[rev-vdW-DF2] SiCl2 adsorbed on Rh(211) precovered with 23.4 Si per nm², 1.07 nm² cell (remark: the surface itself rearranges; the layer rearranges into a lower form than its reference; an adsorbed state may be short-lived; the layer has a lower arrangement that the search missed): shortest bond from adsorbate Si to surface Si = 2.37 Å, Cl-Si bond length within the adsorbate = 2.09 Å
[CCSD(T)//ωB97X-D3(BJ)] the gas-phase dissociation CoF(OH) → CoF + OH (remark: not checked against measurements; a ground state's spin is unsure): bond dissociation energy at 0 K = 4.44 eV
[r2SCAN with semicore states] amorphous InGaZnO_x (In/Ga/Zn molar ratio 3/1/1), In atom (bonded to 5 O at 2.07 to 2.22 Å) (the higher in coupling of 2 such), quenched, defect-free, sample ID 2 (remark: such values missed their lab check, which had only other elements; a learned potential made the glass): quadrupole coupling C_Q of ¹¹⁵In = 236 MHz
[r2SCAN+rVV10] free-standing wz-ZnO(10-10) (bulk space group P6_3mc, thickness of 6 cation layers), -2% equibiaxial strain, adsorbate-free (remark: not checked against measurements; the k-mesh can miss a band edge): electron affinity (from the bulk band edge, mean of both faces) = 5.08 eV
[r2SCAN+rVV10] Ru (0001), bare, inhibitor layer of methanethiol (bound by MeSH → CH3S* + ½ H2), supercell area 1.57 nm², surface density 0.6 molecules per nm²: work function = 4.60 eV
[r2SCAN meta-GGA] (Ga, Ta) co-doped monoclinic ZrO2 (P21/c) with 6.25% Ga and 6.25% Ta on the cation sites, fully relaxed Zr28Ga2Ta2O64 supercell, one special quasi-random structure (remark: not checked against measurements): mean optical permittivity = 4.86
[CCSD(T)//ωB97X-D3(BJ)] dipolar dissociation (DD) channel e⁻ + InHF2 → F⁻ + [InHF]⁺ + e⁻ (gas phase) (remark: not checked against measurements): thermochemical threshold energy at 0 K = 9.17 eV
[r2SCAN meta-GGA] N at the W(001)/TiN(001) coincidence interface, most favourable interstitial site, a single solute atom per 0.80 nm², 8:9 in-plane cell ratio, misoriented by 45°, TiN strained -0.2%/-0.2% (remark: not checked against measurements; an idealized interface, with no sites tried inside the TiN): segregation energy from an interstitial site in bulk W (negative if bound) = -3.39 eV
[transition-state theory on rev-vdW-DF2//r2SCAN+rVV10] α-cristobalite SiO2(101) with 4.9 single Si-OH groups per nm², reaction O-Hf(MeCp)2(OMe)* + H2O → O-Hf(MeCp)2(OH)* + MeOH (co-reactant's ligand exchange; following O-H* + Hf(MeCp)2Me(OMe) → O-Hf(MeCp)2(OMe)* + CH4; the grafted Hf is bonded to one O of the surface), 1.63 nm² supercell (remark: r2SCAN+rVV10 missed its lab check on barriers; a higher saddle may lie on the way): log10 of the rate of crossing the barrier in s⁻¹ (from the gas at 1 Torr, per free site, 100 °C) = -7.4, log10 of the rate of crossing the barrier in s⁻¹ (from the gas at 1 Torr, per free site, 200 °C) = -5.6, log10 of the rate of crossing the barrier in s⁻¹ (from the gas at 1 Torr, per free site, 300 °C) = -4.5, log10 of the rate of crossing the barrier in s⁻¹ (from the gas at 1 Torr, per free site, 400 °C) = -3.6, log10 of the rate constant of crossing the barrier in s⁻¹ (from the adsorbed state, 100 °C) = -5.0, log10 of the rate constant of crossing the barrier in s⁻¹ (from the adsorbed state, 200 °C) = -1.5
[PBEsol + Boltzmann transport] YNi4B (P6/mmm) (remark: the same calculation in r2SCAN missed its lab check): electron mean free path at 295 K, as ρλ over the phonon-limited resistivity (along a) = 8.36 nm, electron mean free path at 295 K, as ρλ over the phonon-limited resistivity (along c) = 9.36 nm, current-weighted electron mean free path at 295 K (along a) = 9.55 nm, current-weighted electron mean free path at 295 K (along c) = 10.1 nm
[LAK + Boltzmann transport with a constant relaxation time] Nb3S6Sn (P63/mcm), after r2SCAN structural relaxation (remark: the same calculation in r2SCAN missed its lab check on Hall coefficients for a constant mean free path; so anisotropic that a polycrystal's value can lie far from the mean; numerically unsure, as it hardly conducts in one direction): ordinary weak-field Hall coefficient at 295 K (negative if electron-like) (field along a) = 6.53 ×10⁻¹⁰ m³/C, ordinary weak-field Hall coefficient at 295 K (negative if electron-like) (field along c) = 14.1 ×10⁻¹⁰ m³/C, ordinary weak-field Hall coefficient at 295 K (negative if electron-like) (averaged over directions) = 9.05 ×10⁻¹⁰ m³/C
[HSE06 on r2SCAN+rVV10 geometries] Sc-substituted m-phase HfO2 (P21/c) with a Sc cation fraction of 6.25% and a compensating O-vacancy fraction of 1.56%, epitaxially strained to the (001) plane of the polar phase at -3% biaxial strain, in its own lowest-energy orientation, single Hf30Sc2O63 SQS (remark: not checked against measurements): highest filled level relative to the polar Pca21 film's (aligned at the anions) = -0.16 eV, lowest empty level relative to the polar Pca21 film's (aligned at the anions) = 0.09 eV
[r2SCAN+rVV10] (001)-oriented polar orthorhombic Hf0.5Zr0.5O2 (space group Pca2_1) between short-circuited nitrogen-terminated WN(0001) electrodes, 8 cation planes thick, ordered alloy, NiAs-type WN strained to fit the film, abrupt single-domain model, polarization counted from cubic fluorite, planes counted from the interface that the polarization points away from (remark: not checked against measurements; the electrode is strained by up to 7.2%; the relaxation didn't fully converge; an electrode reconstructed): density of states at the Fermi level in cation plane 7 = 0.00070 per eV per cation, density of states at the Fermi level in cation plane 8 = 0.017 per eV per cation
[HSE06 ΔSCF on r2SCAN geometries] amorphous In-Ga-Zn oxide (In:Ga:Zn = 2:2:1), O atom (of a hydroxyl; neighbours Ga at 1.94 Å (which has 4 O), In at 2.23 Å (6 O), In at 2.36 Å (6 O); H at 0.984 Å; 0.98 Å from the defect) at interstitial H (charge -1; as a hydroxyl; nearest metals Ga at 2.6 Å, In at 2.6 Å, Ga at 2.6 Å, In at 2.7 Å and Ga at 3.1 Å) (remark: a learned potential made the glass; it may ionize in a larger cell; metals trap two of the electrons, and in HSE06 such forms are almost never as stable as charge +1; without the cell's charged background, about 0.2 eV higher per unit of positive charge): core-level O 1s binding-energy shift (relative to its element's mean in the defect-free film) = 2.20 eV
[r2SCAN meta-GGA] Mn-doped tetragonal (P42/nmc) ZrO2 with Mn on 3.12% of cation sites and compensating vacancies on 1.56% of O sites, fully relaxed Zr31MnO63 supercell, one special quasi-random structure (remark: not checked against measurements): shortest edge of the pseudocubic cell = 5.095 Å, middle edge of the pseudocubic cell = 5.095 Å, longest edge of the pseudocubic cell = 5.213 Å
[r2SCAN meta-GGA] low-density amorphous InGaZnO4 (5.53 g/cm³), O atom (neighbours In at 2.09 Å (which has 5 O), In at 2.20 Å (5 O), In at 2.23 Å (6 O), In at 2.30 Å (6 O); 2.4 Å from the defect) at an O vacancy (charge +1; the missing O was bonded to 2 In and 2 Ga; nearest metals Ga at 1.9 Å, In at 2.1 Å, Ga at 2.5 Å, In at 2.6 Å and Ga at 3.4 Å) (remark: not checked against measurements; a learned potential made the glass; this form is never the stable one in HSE06): isotropic ¹⁷O hyperfine coupling = -60.3 MHz, principal ¹⁷O hyperfine value (smallest in size) = -52.0 MHz, principal ¹⁷O hyperfine value (middle in size) = -52.3 MHz, principal ¹⁷O hyperfine value (largest in size) = -76.5 MHz
[HISS] O-vacancy defect in an a-In-Ga-O film composition of In:Ga = 2:1 (atomic), EF at CBM, ½O2 as reference state, 180-atom structure no. 1 (remark: a learned potential made the glass; not checked against measurements): formation energy at the most stable site (charge +2) = 2.65 eV, formation energy at the most stable site (charge 0) = 2.80 eV
[r2SCAN+rVV10] tellurantimony (Sb2Te3), nitrogen on the tellurium site (N(Te)), at the 6c position, 3 × Sb at ⟨d⟩ = 3.00 Å: distance from the N atom to its nearest neighbour, Sb (charge -1) = 2.13 Å, displacement of the N atom from the lattice site (charge -1) = 1.04 Å
[PBEsol (partly with r2SCAN force constants) + T-matrix and Boltzmann transport] beta-Ga2O3, beryllium on the gallium site (Be(Ga)), Ga_tet site, q = -1, direction-averaged, no scattering from free electrons or holes (remark: the same calculation in r2SCAN missed its lab check on dopants that give free carriers; the defect's scattering is probably a little low; the change in the bonds probably reaches beyond the atoms calculated): lattice thermal conductivity at 300 K (1e17 defects/cm³) = 17.0 W/(m K), lattice thermal conductivity at 300 K (1e18 defects/cm³) = 17.0 W/(m K), lattice thermal conductivity at 300 K (1e19 defects/cm³) = 16.8 W/(m K), lattice thermal conductivity at 300 K (1e20 defects/cm³) = 15.7 W/(m K), lattice thermal conductivity at 300 K (1e21 defects/cm³) = 11.3 W/(m K)
[RPBE on r2SCAN geometries] copper in place of an titanium atom in amorphous Ti42C17N41, mean of the per-site values (remark: not checked against measurements; a learned potential made the glass; some hops differ from the host atom's; sites were chosen for an easy hop of the host's atom): binding energy to a neighbouring Ti vacancy (positive if they attract) = 0.40 eV
[r2SCAN meta-GGA] amorphous In-Ga-Zn oxide (In:Ga:Zn = 1:3:6), Zn atom (with a share of the trapped electrons; neighbours O at 1.97, 2.04 and 2.07 Å; nearest metal Zn at 2.50 Å; 3.55 Å from the defect) at interstitial H (charge -1; as a hydroxyl; nearest metals Ga at 2.3 Å, Zn at 2.4 Å, Zn at 2.5 Å, Zn at 2.6 Å and Zn at 2.6 Å) (remark: such values missed their lab check; a learned potential made the glass; metals trap two of the electrons, and in HSE06 such forms are almost never as stable as charge +1; includes a lasting rearrangement of the glass): quadrupole coupling C_Q of ⁶⁷Zn = 13.6 MHz, field-gradient asymmetry η = 0.80
[r2SCAN-D4/SMD//B3LYP-D4] acid hydrolysis of the In–N bond in the InN cluster model InCl2(H2O)-NH2 by aqueous H3O⁺, 3 more waters included explicitly, 1 mol dm⁻³ etchant, proceeds by hydrolysis (remark: this method missed its lab check; includes the metal's uptake of water; the metal may hold too few waters): Gibbs energy of the reactant complex relative to the separated reactants (25 °C) = -37.2 kJ/mol, Gibbs energy of the transition state relative to the separated reactants (In-N breaks and H transfer, 25 °C) = 22.8 kJ/mol, Gibbs energy of the product complex relative to the separated reactants (25 °C) = -17.4 kJ/mol
[HSE06 on r2SCAN+rVV10 geometries] sphalerite-type AlN with 8.33% Mg occupancy of the cation sites and 8.33% O occupancy of the anion sites, fully relaxed Al44Mg4N44O4 supercell, one special quasi-random structure (remark: not checked against measurements): highest filled level relative to the wurtzite phase's (aligned at the anions) = -0.09 eV, lowest empty level relative to the wurtzite phase's (aligned at the anions) = -0.84 eV
[LAK] Na5Sn2 (R-3m), r2SCAN structure: ballistic conductance per area (across the (0001) plane) = 0.169 ×10¹⁵ S/m², ballistic conductance per area (across the (10-10) plane) = 0.232 ×10¹⁵ S/m², ballistic conductance per area (across the (11-20) plane) = 0.229 ×10¹⁵ S/m², ballistic conductance per area (across the (10-11) plane) = 0.232 ×10¹⁵ S/m²
[r2SCAN meta-GGA] fluorite-type CoSi2 (Fm-3m), indium on the cobalt site (In(Co)) (remark: not checked against measurements): relaxation volume = 18.8 Å³, slope of the formation energy with tensile biaxial strain in the (001) plane = -184 meV/%, slope of the formation energy with tensile strain under uniaxial stress along [100] = -58 meV/%
[r2SCAN meta-GGA] Ca-substituted m-phase HfO2 (P21/c) with a Ca cation fraction of 3.12% and a compensating O-vacancy fraction of 1.56%, epitaxially strained to the (001) plane of the polar phase at +2% biaxial strain, in its own lowest-energy orientation, single Hf31CaO63 SQS (remark: not checked against measurements): calculated band gap (counting any defect levels) = 4.35 eV
[scalar-relativistic r2SCAN] neutral C atom interacting with a neutral Sc atom in vacuum, most stable electronic state found, plus sign indicates excess positive charge on the Sc side: dipole moment (0.1 Å apart) = 2.15 D, dipole moment (0.125 Å apart) = 1.85 D, dipole moment (0.15 Å apart) = 2.59 D, dipole moment (0.2 Å apart) = 1.20 D, dipole moment (0.25 Å apart) = 3.19 D, dipole moment (0.3 Å apart) = 2.66 D
[r2SCAN meta-GGA] amorphous InGaZnO_x (In/Ga/Zn molar ratio 1/1/4), Zn atom (bonded to 4 O; 2.49 Å from the defect) at interstitial H (charge +1; as a hydroxyl; nearest metals Zn at 2.5 Å, Zn at 2.5 Å, Zn at 2.6 Å, Zn at 2.7 Å and Ga at 3.2 Å) (remark: such values missed their lab check; a learned potential made the glass; the sign means little, as η is near 1): quadrupole coupling C_Q of ⁶⁷Zn = -16.1 MHz, field-gradient asymmetry η = 0.95
[B2GP-PLYP-D3(BJ)//ωB97X-D3(BJ)] the gas-phase dissociative ionization e⁻ + CF3CH=CF2 → CF2=CH + CF3⁺ + 2 e⁻, parent molecule: 1,1,3,3,3-pentafluoropropene (remark: this method's mean absolute error is over its lab check's limit): thermochemical threshold energy at 0 K = 13.76 eV
[scalar-relativistic MP2] an isolated pair of neutral Ar and Ti atoms, lowest electronic state found, classical scattering by the repulsive part of the potential, by centre-of-mass energy (remark: not checked against measurements; less sure, as one determinant describes the pair poorly): momentum-transfer cross section (at 1000 eV) = 0.941 Å², momentum-transfer cross section (at 3000 eV) = 0.421 Å²
[ωB97M-V//ωB97X-D3(BJ)] dipolar dissociation (DD) channel e⁻ + IrBr(CO) → Br⁻ + [Ir(CO)]⁺ + e⁻ (gas phase) (remark: not checked against measurements): thermochemical threshold energy at 0 K = 8.07 eV
[ωB97M-V//ωB97X-D3(BJ)] reaction SiCl2(C2H4)(g) + e⁻ → SiCl2⁻(g) + C2H4(g) (remark: not checked against measurements): thermochemical threshold energy at 0 K = -0.19 eV